HISS run on Si dangling bond (backed by three O) after F addition, near the SiO2/Si(111) interface, 4.8 Å from interface 2 on the amorphous SiO2 side (remark: one site in one model; the site was built around H, so may be tight; a lower structure may be missing; not checked against measurements) finished: binding energy E_b referenced to an isolated F atom, positive for a bound state, with the defect charge unchanged at 0 = 7.10 eV, E_bind (isolated F atom reference, E_F = E_VBM(Si), > 0 if bound) = 6.94 eV, binding energy relative to an isolated F atom with the Fermi level at Si midgap (positive = bound) = 7.10 eV, E_b vs. free F atom (E_F = E_C of Si, positive if bound) = 7.10 eV
PBEsol on HSE06 geometries run on alpha-Al2O3 (R-3c), C on O's site next to interstitial Cu, charge +1, spin 1, about C1 symmetry finished: sum of Al atomic spin populations = 0.15 electrons, sum of C atomic spin populations = 0.89 electrons, sum of Cu atomic spin populations = 0.47 electrons, sum of O atomic spin populations = 0.48 electrons
r2SCAN+rVV10 run on Ir(111) (clean), loss peak (mostly the rock of CH3 bonded to N) in the infrared difference spectrum (after less before, reacting groups only, field normal to the surface, 20 cm-1 line width) of the step NMe2* + H* → HNMe2 (earlier: HNMe2 dissociates at a bond to H), supercell cross-section 1.0 nm² (remark: such values missed their lab check in r2SCAN+rVV10; the product may have lower forms) finished: harmonic vibrational wavenumber ν̃ = 1194 1/cm
DFT-r2SCAN run on interstitial H in the Al2O3/Si(001) interface region, 1.0 Å into amorphous Al2O3 from interface 2 (lower Si(001)/Al2O3 interface), bonded to 1 O at charge +1 and to 1 Si at charge -1 (remark: one site in one model; its rebonding leaves an atom further out short of a bond; its depth differs with its charge; the same calculation in HSE06 missed its lab check) finished: effective correlation energy U_eff at charge state 0 = -2.23 eV
rev-vdW-DF2 run on CH3C(CH3)C(CH3)CH3 on Al/Ru-terminated RuAl(110) finished: ΔZPE of adsorption = -0.01 eV, sum of net atomic Bader charges over the adsorbate = -0.26 e, adsorbate-induced work function change, one adsorbate per 1.01 nm² = -0.77 eV, largest harmonic frequency of the adsorbed species = 3044 1/cm
DFT-HSE06 run on zircon-type HfSiO4, point defect Co_Hf, charge -2, spin 3/2, about Cs symmetry, nucleus: O with 1 Si at 1.60 Å and 1 Hf at 2.03 Å, 2.33 Å from the atom with the most spin, mean of 2 alike finished: isotropic hyperfine parameter a for ¹⁷O = -5.89 MHz, anisotropic part b of the ¹⁷O hyperfine interaction (A∥ = a_iso + 2b) = -1.84 MHz, electric quadrupole interaction constant eQV_zz/h of O-17 = -3.38 MHz, asymmetry of the EFG tensor = 0.19, Voronoi atomic spin population ρ = 0.022 electrons, s-orbital spin population in the atom's PAW sphere = 0.002 electrons
r2SCAN+rVV10 run on bare monoclinic HfO2(-111), O atom (bonded to C; one of 3 alike) of intact adsorbed dicobalt hexacarbonyl tert-butylacetylene, coverage 0.76 per nm² (remark: at best metastable, as a reacted form is lower) finished: bond distance R(O–C) = 1.16 Å, perpendicular height above the outermost heavy atom of the adsorbate-free substrate = 1.7 Å
DFT-PBEsol run on Ru(0001) (clean), band of the antisymmetric C-H stretch of CH3 bonded to Si (3 modes per cell) at the reacting site after the step SiMe3* → SiMe2* + Me* (earlier: SiMe3(NMe2) dissociates at its bond to NMe2), supercell cross-section 1.0 nm² (remark: such values missed their lab check in r2SCAN+rVV10; the product may have lower forms) finished: intensity-weighted ⟨ν̃_harm⟩ = 3037 1/cm